At the LAK on r2SCAN geometries level, an O atom (bonded to 3 In and 1 Ga at 1.92 to 2.25 Å) in amorphous In-Ga-O with In:Ga = 2:1 (undefected host, quenched structure no. 2) (remark: such values missed their lab check; a learned potential made the glass) shows an electric quadrupole coupling constant C_Q of the O-17 nucleus of -2.91 MHz.

At the RPBE//r2SCAN+rVV10 level, the reaction Hf(NH3)* + 4 Cl* → Hf vacancy + HfCl4(NH3)(g) at a top Hf atom (originally bonded to 4 O and 3 Cl) on chlorinated monoclinic HfO2(-111), with 9.2 Cl per nm² (1.31 nm² cell) (remark: not checked against measurements; includes the strain of a crowded layer; may include a rearrangement of the surface) shows a ΔE_des of the etch product of 0.13 eV.

At the r2SCAN+rVV10 level, a surface Si atom (bonded to 4 Ti, and to Si of the adsorbate; 0.1 Å above the adsorbate-free surface's top heavy atom) beside reacted SiHMe3 (split into C3H9Si (on Si and Ti) and H (on Si and Ti)) on bare C54-TiSi2(001) (coverage 0.64 per nm²) (remark: the thin slab distorts; the surface is metastable, as it has a lower form; other products may be lower) shows a Si-Ti bond length (min) of 2.60 Å, a largest bonded Si–Ti distance of 2.82 Å and a length of the Si–Si bond to the adsorbate of 2.38 Å.

At the r2SCAN+rVV10 level, Si(100)-(2×1):Cl (one Cl on each dimer atom) with 5.1 Cl per nm² replaced by F (surface unit cell of 1.18 nm²) shows a Bader charge state (average net charge) of newly added F attached to 1 Si of -0.87 e and a mean F-Si bond distance for added F coordinated to 1 Si of 1.602 Å.